Calculated properties

Q: What does r2SCAN ΔSCF give for an O atom (neighbours Ga at 1.86 Å (which has 4 O), Zn at 1.99 Å (4 O), In at 2.34 Å (6 O), In at 2.44 Å (5 O); 2.9 Å from the defect) at an O vacancy holding one H (charge -1; as H on metal; the missing O was bonded to 2 In and 1 Zn; nearest metals Zn at 1.8 Å, In at 2.3 Å, In at 2.3 Å, Ga at 3.2 Å and Ga at 3.7 Å) in reduced-density amorphous InGaZnO4 (ρ = 4.75 g cm⁻³) (remark: not checked against measurements; a learned potential made the glass; metals trap two of the electrons, and in HSE06 such forms are almost never as stable as charge +1; without the cell's charged background, about 0.2 eV higher per unit of positive charge)?
A: The core-level O 1s binding-energy shift (relative to its element's mean in the defect-free film) is -0.58 eV.

Q: What does HSE06 ΔSCF on r2SCAN+rVV10 geometries give for an O atom (in O2; bonded to O, and to C of the surface) of reacted O2 (turned into CH3O2 (with CH3 from the slab, on Si)) on amorphous SiO2 bearing 4.1 silicon-bound CH3 groups per square nanometer (at a coverage of 0.69/nm²) (remark: not checked against measurements; one small patch, and a learned potential made the glass; other products may be lower; less sure, as electrons probably drifted into a level that the hole pulls down)?
A: The core-level O 1s binding-energy shift (relative to O bonded to 2 H in gaseous H2O) is -0.57 eV.

Task: estimate the r2SCAN ΔSCF on HSE06 geometries result for an O atom (bonded to 2 Si at 1.62 to 1.64 Å with an angle of 145°; 3.4 Å from the defect's centre; 1.4 Å into the amorphous SiO2 from the interface) at a Si dangling bond (backed by three Si, a model of the Pb1 centre) (charge 0; spin moment 1 μB; 1.1 Å into the Si from the interface) in a stack of SiO2/Si(001) (model 2) (remark: atoms' shifts narrowly missed their lab check; one small model of the interface; the mean of any spin-split line).
Answer: core-level O 1s binding-energy shift (relative to the mean line inside the amorphous SiO2 without the defect) -0.36 eV

Task: estimate the HSE06 ΔSCF on r2SCAN+rVV10 geometries result for an O atom (in C9H17HfN2O3; bonded to 2 O) of the adsorbed product of the step O-Hf(C5H5)(NMe2)2* + O3 → O-Hf(C5H5)(NMe2)(NMeCH2-OOOH)* (earlier: HfCp(NMe2)3 binds at O-H and loses NMe2 as HNMe2) on (-111)-oriented monoclinic HfO2 after surface hydroxylation (2.3 × 10¹⁴ terminal and 2.3 × 10¹⁴ bridging OH groups/cm²) (at a coverage of 0.76/nm²) (remark: not checked against measurements; the product may have lower forms; less sure, as electrons probably drifted into a level that the hole pulls down).
Answer: core-level O 1s binding-energy shift (relative to O bonded to 2 O in gaseous O3) -7.33 eV

Q: What does PBEsol ΔSCF on HSE06 geometries give for an O atom (bonded to 1 Al at 1.87 Å and 2 Ga at 1.96 to 2.01 Å; 0.1 Å from the defect's centre; 1.5 Å into the Al0.25Ga0.75N from the interface at the Ga face (0001) of Al0.25Ga0.75N) at an N vacancy (charge +1; 1.5 Å into the Al0.25Ga0.75N from the interface at the Ga face (0001) of Al0.25Ga0.75N) in a stack of Al2O3 on (0001) Al0.25Ga0.75N (remark: atoms' shifts narrowly missed their lab check; one small model of the interface; the glass has partly ordered; includes a wider rearrangement of the stack; atoms move off their sites)?
A: The core-level O 1s binding-energy shift (relative to the same atom without the defect) is 0.40 eV, the initial-state part of the O 1s shift (relative to the same atom without the defect) is 1.10 eV and the final-state (screening) part of the O 1s shift (relative to the same atom without the defect) is -0.70 eV.

Q: What does HSE06 ΔSCF on r2SCAN geometries give for an O atom (of a hydroxyl; neighbours Ga at 1.92 Å (which has 5 O), In at 2.14 Å (6 O), In at 2.25 Å (6 O); H at 1.021 Å; 1.02 Å from the defect) at interstitial H (charge +1; as a hydroxyl; nearest metals Ga at 2.4 Å, In at 2.5 Å, Ga at 2.5 Å, In at 2.5 Å and In at 2.6 Å) in amorphous ternary oxide containing indium and gallium in a mole ratio of 3 to 1 (remark: a learned potential made the glass; the structure isn't a minimum in HSE06; without the cell's charged background, about 0.2 eV higher per unit of positive charge)?
A: The core-level O 1s binding-energy shift (relative to its element's mean in the defect-free film) is 1.34 eV.

Q: What does LAK ΔSCF on r2SCAN geometries give for an O atom (neighbours Zn at 1.98 Å (which has 4 O), Zn at 2.03 Å (4 O), In at 2.18 Å (6 O), In at 2.23 Å (6 O)) in In-Ga-Zn oxide (amorphous, 2:1:2 metal atomic ratio) (non-defective cell, melt-quench realization 2) (remark: not checked against measurements; a learned potential made the glass)?
A: The core-level O 1s binding-energy shift (relative to its element's mean in the defect-free film) is -0.01 eV.

Task: estimate the RPBE ΔSCF on r2SCAN+rVV10 geometries result for an O atom (bonded to C and Si, and to Cu of the surface) of intact adsorbed SiMe3(OMe) on clean Cu(111) (at a coverage of 1.14/nm²) (remark: not checked against measurements).
Answer: core-level O 1s binding-energy shift (relative to O bonded to C and Si in gaseous SiMe3(OMe), after adding the adsorbate-free surface's work function) -0.67 eV